Computed values

HISS predicts that interstitial O near the interface of amorphous Al2O3 on amorphous InGaZn4O7 (5.1 Å into the amorphous Al2O3 from interface 1, bonded to 3 Al at charge 0, bonded to 3 Al at charge -2, Fermi level at the VBM of amorphous InGaZn4O7, against O2 molecules) (remark: one site in one model; not converged with the cell's size; not checked against measurements) has a defect formation energy in charge state -2 of 6.10 eV.
rev-vdW-DF2 predicts that AlBr2 adsorbed on Al-terminated D023-ZrAl3(110) (remark: this method missed its lab check) has a reaction energy of formation from solid aluminum, gaseous HBr and gaseous H2 of -3.56 eV.
r²SCAN+rVV10//rev-vdW-DF2 gives (CH3)3CN adsorbed on Si-terminated tetragonal MoSi2(112) precovered with 7.3 N per nm² (1.24 nm² cell) (remark: the same calculation in rev-vdW-DF2 missed its lab check on clean surfaces; the surface itself rearranges; an adsorbed state may be short-lived; the layer has a lower arrangement that the search missed; may include a further rebuilding of the surface) an E_f [CH4(g)/NH3(g)/H2(g) reference] of 2.00 eV.
HISS predicts that H_i close to the Ge(001)–GeO2 boundary (depth 0.3 Å in amorphous GeO2 measured from interface 1, 1 O bonds in the +1 charge state, 1 Ge bonds in the -1 charge state, EF at VBM(Ge), chemical potential from isolated H2) (remark: one site in one model; includes a wider rearrangement of the stack; not checked against measurements) has a defect formation energy in charge state -1 of 1.51 eV.
r²SCAN+rVV10//rev-vdW-DF2 gives COOH adsorbed on Mo(321) precovered with 1.2 C6H6 per nm² (1.67 nm² cell) (remark: the same calculation in rev-vdW-DF2 missed its lab check on clean surfaces) an E_f [H2O(g)/CH4(g)/H2(g) reference] of 0.41 eV.
r²SCAN gives a Ga vacancy near the interface of SiO2 on the polar faces of Al0.25Ga0.75N (5.8 Å into the Al0.25Ga0.75N from interface 1, the metal face, (0001), of Al0.25Ga0.75N against SiO2, at a site bonded to 4 N, Fermi level at the VBM of Al0.25Ga0.75N, against α-Ga) (remark: one site in one model; the defect moves or rebonds away from this site; not converged with the cell's size; an unsure charge correction; not checked against measurements) a defect formation energy in charge state +4 of 6.91 eV.
HSE predicts that interstitial O near the interfaces of the Si(001)/SiO2/Hf0.5Zr0.5O2 stack (1.5 Å into the amorphous SiO2 from interface 2, the first interface of SiO2 with Hf0.5Zr0.5O2, bonded to 1 O + 1 Si at charge 0, bonded to 2 Si at charge -2, Fermi level at the VBM of Si, against O2 molecules) (remark: one site in one model; the defect moves or rebonds away from this site; its depth differs with its charge; not checked against measurements) has a defect formation energy in charge state -1 of 1.25 eV.
RPBE//rev-vdW-DF2 gives Al(N(CH3)2)(Me-amd) adsorbed on Al/Ru-terminated RuAl(110) (Me-amd: N,N'-dimethylacetamidinate) (remark: the same calculation in rev-vdW-DF2 missed its lab check) a formation energy w.r.t. Al(s) + CH4(g) + NH3(g) + H2(g) of 5.47 eV.
DD-PBE0 predicts that nitrogen incorporated in place of oxygen in an amorphous Ga-Zn-O network (Ga-to-Zn ratio of 1 to 1) (O site, pre-defect bonds 1.86/1.87 Å to Ga and 1.93 Å to Zn, EF = EC, vs. ½N2 and ½O2) (remark: a learned potential made the glass; not checked against measurements, and a related check on crystals missed; one site in one model) has a formation energy in charge state +1 of 7.26 eV and a formation energy in charge state -1 of 2.83 eV.
HSE predicts that an interface-adjacent O vacancy in the SiO2/4H-SiC(1-100) heterostructure (1.3 Å into the amorphous SiO2 from interface 1, at a site bonded to 2 Si, Fermi level at the VBM of 4H-SiC, against O2 molecules) (remark: one site in one model; not converged with the cell's size; not checked against measurements) has a defect formation energy in charge state +1 of 5.98 eV.
rev-vdW-DF2 gives cyclo[CCHCHCHCH] adsorbed on Si-terminated MnP-type RhSi(011) (axes b < a < c) precovered with 15.2 Si per nm² (surface cell area 1.58 nm²) (remark: this method missed its lab check on clean surfaces) a formation energy w.r.t. CH4(g) + H2(g) of 5.21 eV and a shift in adsorption energy vs. the clean surface (positive if weaker) of -0.37 eV.
RPBE//rev-vdW-DF2 predicts that CH3N(CH2)CH2* on Al-terminated NiAl(100) (remark: the same calculation in rev-vdW-DF2 missed its lab check) has an E_f [CH4(g)/NH3(g)/H2(g) reference] of 2.59 eV.
HSE06 (relaxed in HSE06) gives one incorporated water molecule, molecular or as an OH pair, in amorphous In-Zn-O with atomic ratio In:Zn = 2:1 (at a site beside a void where it rests at charge 0 as two hydroxyls, with O bonded to In at 2.26 Å, In at 2.27 Å, In at 2.31 Å, and O bonded to Zn at 1.99 Å, In at 2.18 Å, Zn at 2.25 Å, Fermi level at the conduction band minimum, against water vapour) (remark: a learned potential made the glass; not checked against measurements, and a related check on crystals missed; without dispersion; one site in one model; the glass itself moved as HSE06 relaxed it) a formation energy in charge state 0 of -1.53 eV.
HISS gives interstitial H near the interface of pseudomorphic Ge on Si(001) (4.1 Å into the Si from interface 1, bonded to 2 Si at charge +1, bonded to 1 Si at charge -1, Fermi level at the VBM of Ge, against H2 molecules) (remark: one site in one model; not checked against measurements) a defect formation energy in charge state 0 of 1.87 eV and a defect formation energy in charge state -1 of 1.77 eV.
r²SCAN gives O_i near the HfO2/GaN(0001) interface (3.3 Å into the GaN from interface 1, the Ga face, (0001), of GaN against HfO2, bonded to 4 Ga at charge +2, bonded to 2 Ga + 1 N at charge 0, Fermi level at the VBM of GaN, against O2 molecules) (remark: one site in one model; includes a wider rearrangement of the stack; the defect moves or rebonds away from this site; not checked against measurements) a defect formation energy in charge state +2 of -0.26 eV and a defect formation energy in charge state +1 of 0.66 eV.
HSE predicts that interstitial Si near the interface of HfO2/SiO2 on Si(001) (1.7 Å into the amorphous SiO2 from interface 2, the first interface of SiO2 with HfO2, bonded to 2 O at charge +2, bonded to 3 O + 1 Si at charge 0, Fermi level at the VBM of Si, against Si) (remark: one site in one model; includes a wider rearrangement of the stack; the defect moves or rebonds away from this site; not checked against measurements) has a defect formation energy in charge state 0 of 2.71 eV.
optB88-vdW//rev-vdW-DF2 gives CH3N(CH2)CH2CH2N(CH3)CH3* on Al/Co-terminated CoAl(110) precovered with 4.4 AlCl/nm² (surface cell area 0.91 nm²) (remark: the same calculation in rev-vdW-DF2 missed its lab check on clean surfaces) an E_f [CH4(g)/NH3(g)/H2(g) reference] of 4.82 eV and a shift in adsorption energy vs. the clean surface (positive if weaker) of 0.11 eV.
HSE predicts that interstitial-type O defect near the interface of an orthorhombic Hf0.5Zr0.5O2(100) layer on non-crystalline SiO2 (0.5 Å into the amorphous SiO2 from interface 2, bonded to 1 O + 1 Zr at charge 0, bonded to 1 Hf + 1 Si + 1 Zr at charge -2, Fermi level at the VBM of orthorhombic Hf0.5Zr0.5O2, against O2 molecules) (remark: one site in one model; the defect moves or rebonds away from this site; not checked against measurements) has a defect formation energy in charge state -1 of 3.77 eV.
r²SCAN+rVV10//rev-vdW-DF2 gives the (1,3-cyclohexadiene)(cyclo[C(CH2)CHCHCHCH])Ir fragment on Ir(100) (chd: 1,3-cyclohexadiene) (remark: the same calculation in rev-vdW-DF2 missed its lab check; an adsorbate's ring lies on the surface, and has nearly left its metal) a reaction energy of formation from solid iridium, gaseous CH4 and gaseous H2 of 9.14 eV.
RPBE//rev-vdW-DF2 predicts that SiH2CH3 adsorbed on Ni/Si-terminated NiSi(111) precovered with 1.9 (EtCp) per nm² (surface cell area 1.54 nm²) (remark: the same calculation in rev-vdW-DF2 missed its lab check on clean surfaces) has an E_f [CH4(g)/SiH4(g)/H2(g) reference] of -0.06 eV.
r²SCAN predicts that Ga interstitial near the interface of noncrystalline SiO2 on noncrystalline InGaZnO4 (model 2) (2.3 Å into the amorphous SiO2 from interface 2, bonded to 5 O at charge +3, bonded to 1 O at charge +1, Fermi level at the VBM of amorphous InGaZnO4, against α-Ga) (remark: one site in one model; not checked against measurements) has a defect formation energy in charge state +1 of -1.50 eV.
HSE gives a Si vacancy near the interface of nitrided SiO2 on Si(110) (2.7 Å into the Si from interface 1, at a site bonded to 4 Si, Fermi level at the VBM of Si, against Si) (remark: one site in one model; not checked against measurements) a defect formation energy in charge state -1 of 4.33 eV.
optB88-vdW//rev-vdW-DF2 predicts that atomic Ni adsorbed on Al-terminated Ni2Al3(10-11) (remark: the same calculation in rev-vdW-DF2 missed its lab check; a site beneath the surface is lower) has a ΔE_form vs. Ni(s) of -0.13 eV.
HISS predicts that interstitial O near the interface of Si4O5N2 on Si(001) (5.4 Å into the Si from interface 1, bonded to 2 Si at charge 0, Fermi level at the VBM of Si, against O2 molecules) (remark: one site in one model; not checked against measurements) has a defect formation energy in charge state 0 of -3.20 eV.
RPBE//rev-vdW-DF2 predicts that B-precovered Ru(10-15) (11.8 B per nm²) with adsorbed BH2 (surface cell area 1.35 nm²) (remark: the same calculation in rev-vdW-DF2 missed its lab check on clean surfaces) has a formation energy w.r.t. BH3(g) + H2(g) of -1.81 eV and a shift in adsorption energy vs. the clean surface (positive if weaker) of 0.39 eV.
rev-vdW-DF2 gives CH3CHOH adsorbed on the (111) face of rhodium already covered with 1.9 cyclopentadienyl ligands per square nanometer (surface cell area 1.57 nm²) (remark: this method missed its lab check on clean surfaces) an E_f [CH4(g)/H2O(g)/H2(g) reference] of 1.42 eV.
HSE predicts that H_i close to the Si(001)–HfO2 boundary (0.7 Å into the amorphous HfO2 from interface 1, the upper (001) face of Si against HfO2, bonded to 1 O at charge +1, bonded to 1 Hf + 1 Si at charge -1, Fermi level at the VBM of Si, against H2 molecules) (remark: one site in one model; not checked against measurements) has a defect formation energy in charge state -1 of 1.73 eV.
HSE gives a vacant arsenic site near the boundary between the HfO2 overlayer and indium-terminated InAs(001) (1.9 Å into the InAs from interface 1, the upper cation-terminated (001) face of InAs against HfO2, at a site bonded to 4 In, Fermi level at the VBM of InAs, against grey As) (remark: one site in one model; not checked against measurements) a defect formation energy in charge state +3 of 1.70 eV, a defect formation energy in charge state +2 of 2.02 eV, a defect formation energy in charge state 0 of 2.82 eV and a defect formation energy in charge state -4 of 7.41 eV.
r²SCAN+rVV10//rev-vdW-DF2 gives SiCl adsorbed at 15.3 Si nm⁻² precoverage on the Ni-terminated δ-Ni2Si(100) surface (axes b<a<c) (surface cell area 1.05 nm²) (remark: the same calculation in rev-vdW-DF2 missed its lab check on clean surfaces; the surface itself rearranges) an E_f [SiH4(g)/HCl(g)/H2(g) reference] of -1.00 eV and a shift in adsorption energy vs. the clean surface (positive if weaker) of 0.71 eV.
r²SCAN gives Hf substituting for Ga near the a-HfO2/a-InGa3Zn2O8 interface (1.4 Å into the amorphous InGa3Zn2O8 from interface 1, at a site bonded to 5 O, Fermi level at the VBM of amorphous InGa3Zn2O8, against hcp Hf and α-Ga) (remark: one site in one model; includes a wider rearrangement of the stack; not converged with the cell's size; not checked against measurements) a defect formation energy in charge state +1 of -6.73 eV.
HSE predicts that an O vacancy in amorphous In2O3 (in cells of 150 atoms) (mean over sites, Fermi level at the conduction band minimum, against ½O2) (remark: a learned potential made the glass; not checked against measurements) has a formation energy in charge state +2 of 1.28 eV.
HISS gives oxygen interstitial (O_i) in amorphous InGaZnO4 (where the defect of charge 0 is a peroxide species, first O coordinated to Ga at 1.88 Å and Zn at 2.07 Å, second to Zn at 2.00 and 2.22 Å, EF at the bottom of the conduction band, with respect to 1/2 O2) (remark: a learned potential made the glass; not checked against measurements, and a related check on crystals missed; a single hole may be bound too weakly; one site in one model; includes a lasting rearrangement of the glass; a lower form of another sort isn't counted) a formation energy in charge state -1 of 0.02 eV.